Calculated properties

[r²SCAN+rVV10] RuAl(110) with 9.0 F per nm² on its terrace, etch step *AlF + *F → AlF2(g) (the Al is an adatom, and takes F from the terrace), 1.00 nm² surface cell (remark: r2SCAN+rVV10's magnetism here may be an artefact): Al-F separation at the saddle point (bond formed in the reaction) = 2.46 Å, Al–F distance at the saddle point, shorter of two bonds broken by the reaction = 1.77 Å, Al–F distance at the saddle point, longer of two bonds broken by the reaction = 2.91 Å, ruthenium-fluorine distance in the transition-state geometry, for the bond that breaks = 2.55 Å, minimum possible magnitude of the TS imaginary frequency = 181 cm⁻¹
[r²SCAN+rVV10] Al(111) with a terrace F coverage of 0.9 nm⁻², etch step *AlF + *F → AlF2(g) (the Al is an adatom, and takes F from the terrace), 1.10 nm² surface cell (remark: the saddle may be that of another motion): Al-F separation at the saddle point (bond formed in the reaction) = 3.60 Å, Al–F distance at the saddle point, shorter of two bonds broken by the reaction = 1.69 Å, Al–F distance at the saddle point, longer of two bonds broken by the reaction = 3.50 Å, minimum possible magnitude of the TS imaginary frequency = 30 cm⁻¹
[r²SCAN+rVV10] NiAl(110) with 1.1 F per nm² on its terrace, etch step *Al + *F → AlF(g) (the Al is an adatom, and takes F from the terrace), 0.92 nm² surface cell: Al-F separation at the saddle point (bond formed in the reaction) = 2.57 Å, aluminum-fluorine distance in the transition-state geometry, for the bond that breaks = 1.74 Å, minimum possible magnitude of the TS imaginary frequency = 126 cm⁻¹
[r²SCAN+rVV10] AlN(10-10) with each topmost Al capped by one NH₂ and each topmost N by one H, etch step *Al + *NH2 + HF(g) + HF(g) → *Al-F + HF(g) + NH3(g) (HF turning NH2 into NH3, with a second HF as the proton's relay), 0.93 nm² surface cell (remark: the saddle covers only a later part of the step): Al-F distance at the transition state (a bond that the reaction forms) = 2.50 Å, F-H distance at the transition state (a bond that the reaction forms) = 1.03 Å, N-H distance at the transition state (a bond that the reaction forms) = 1.03 Å, F-H distance at the transition state (a bond that the reaction breaks, shorter of two) = 1.28 Å, F-H distance at the transition state (a bond that the reaction breaks, longer of two) = 1.88 Å, nitrogen–aluminum separation in the transition state for the bond that breaks = 1.97 Å